| Crystal | Space group | Functional | Remark | Result |
|---|---|---|---|---|
| RhCuScSi2 | F222 | PET-OMat-S (machine-learned potential) | - | highest Γ-point phonon frequency of the simulation cell 480.9 cm⁻¹; mixing energy relative to ScRh2Si2 and ScCu2Si2 in the I4/mmm structure 35.36 meV atom⁻¹ |
| MnReGa2Si2 | Imma | r²SCAN | - | highest Γ-point phonon frequency of the simulation cell 451.1 cm⁻¹; mixing energy relative to ReGaSi and MnGaSi in the P4/nmm structure 24.01 meV atom⁻¹ |
| AgScSe2 | C2/m | HSE | - | highest Γ-point phonon frequency of the simulation cell 271.3 cm⁻¹ |
| ScLuSe2O6F2 | Pm | LC-ωPBE | - | highest Γ-point phonon frequency of the simulation cell 949.6 cm⁻¹ |
| Bi2S3 | C2/c | PET-OMat-S+D3(BJ) (machine-learned potential) | - | highest Γ-point phonon frequency of the simulation cell 296.3 cm⁻¹ |
| Bi3Ni2In4Ag2Sb | C2 | GGA-PBEsol | doubtful: the cells may differ in a second way, such as a distortion that only some of them made, so their differences needn't come from the stated change | highest Γ-point phonon frequency of the simulation cell 160.9 cm⁻¹ |
| CrKO2 | Cmcm | r²SCAN | - | highest Γ-point phonon frequency of the simulation cell 610.7 cm⁻¹; largest local spin magnetic moment μ_spin 2.584 Bohr magnetons |
| InTl2Cs3O6 | C2/m | r²SCAN | - | highest Γ-point phonon frequency of the simulation cell 440.2 cm⁻¹; mixing energy relative to CsTlO2 and CsInO2 in the R-3m structure 0.264 meV atom⁻¹ |
| MgIn2Se4 | Fd-3m | r²SCAN | - | highest Γ-point phonon frequency of the simulation cell 258.4 cm⁻¹ |
| MgO2 | Pnnm | GGA-PBEsol | - | highest Γ-point phonon frequency of the simulation cell 922.5 cm⁻¹ |
| RbBr | P63/mmc | r²SCAN | - | highest Γ-point phonon frequency of the simulation cell 99.18 cm⁻¹ |
| ZnHg3SeTe3 | Cm | GGA-PBEsol | - | highest Γ-point phonon frequency of the simulation cell 187.4 cm⁻¹ |
| InTl4P3S3 | Pmm2 | r²SCAN | - | highest Γ-point phonon frequency of the simulation cell 330.6 cm⁻¹; mixing energy relative to In5P3S3 and Tl5P3S3 in the Pmm2 structure 12.36 meV atom⁻¹ |
| HgCd3Se2STe | Cm | HSE | - | highest Γ-point phonon frequency of the simulation cell 249.6 cm⁻¹; mixing energy relative to Cd3HgSe3Te and Cd3HgS3Te in the Cm structure 0.394 meV atom⁻¹ |
| AsSeI | P21/m | rVV10 | - | highest Γ-point phonon frequency of the simulation cell 225.2 cm⁻¹ |
| Al2SbBi | P-4m2 | r²SCAN | - | highest Γ-point phonon frequency of the simulation cell 330.9 cm⁻¹ |